Crystal & Symmetry & System & Method & Remark & Result \\
\hline
trigonal HfNi2As2 & P-3m1, #164 & neutral antisite Hf on the Ni sublattice, 30-atom cell & r2SCAN & - & mean outward NN displacement Δr around the defect 0.221 angstrom; maximum change in position of a host atom 0.731 angstrom \\
tetragonal Rb2ReFCl5 & I4mm, #107 & neutral Re-site vacancy, 36-atom cell & r2SCAN & doubtful: the result may have an error that comes from the set-up or the analysis & mean outward NN displacement Δr around the defect 0.556 angstrom \\
rhombohedral Mg2InN & R-3m, #166 & neutral antisite Mg on the In sublattice, 28-atom cell & r2SCAN & - & mean outward NN displacement Δr around the defect -0.021 angstrom; maximum change in position of a host atom 0.105 angstrom \\
tetragonal Zr2MoAu & P4/mmm, #123 & neutral antisite Mo on the Zr sublattice, 32-atom cell & r2SCAN & - & mean outward NN displacement Δr around the defect -0.047 angstrom; maximum change in position of a host atom 0.073 angstrom \\
IrPdCuGa & F-43m & neutral Ga vacancy, 32-atom cell & r2SCAN & - & mean outward NN displacement Δr around the defect -0.037 angstrom; maximum change in position of a host atom 0.090 angstrom \\
IrRh3 & Pmmm & neutral Rh-on-Ir antisite, 32-atom cell & r2SCAN & - & mean outward NN displacement Δr around the defect 0.004 angstrom; maximum change in position of a host atom 0.006 angstrom \\
InAlPSb & R3m & neutral P vacancy (next to 4 Al), 32-atom cell & r2SCAN & - & mean outward NN displacement Δr around the defect -0.173 angstrom; maximum change in position of a host atom 0.625 angstrom \\
GaB2P3 & P3m1 & neutral P vacancy (site 5 of 6), 48-atom cell & r2SCAN & doubtful: the result may have an error that comes from the set-up or the analysis & mean outward NN displacement Δr around the defect 0.827 angstrom \\
YPdAuIn & F-43m & neutral Pd vacancy, 32-atom cell & r2SCAN & - & mean outward NN displacement Δr around the defect 0.002 angstrom; maximum change in position of a host atom 0.057 angstrom \\
Hf5ZnSb3 & P63/mcm & neutral Hf vacancy (7-fold site), 36-atom cell & r2SCAN & - & mean outward NN displacement Δr around the defect -0.136 angstrom; maximum change in position of a host atom 0.208 angstrom \\
ScWCr4 & F-43m & neutral Cr vacancy, 24-atom cell & r2SCAN & - & mean outward NN displacement Δr around the defect -0.073 angstrom; maximum change in position of a host atom 0.097 angstrom \\
monoclinic SrLa3Al8 & Cm, #8 & neutral antisite La on the Al sublattice (site 1 of 4), 36-atom cell & r2SCAN & - & mean outward NN displacement Δr around the defect 0.156 angstrom; maximum change in position of a host atom 0.161 angstrom \\